Calculated properties

Sr₄Pd₃PtAs₄ (C2, monoclinic) by optB88-vdW (remark: doubtful: it includes the strain energy of another functional's geometry) -> energy of mixing from SrPtAs and SrPdAs in the I41md structure -1.266 meV/atom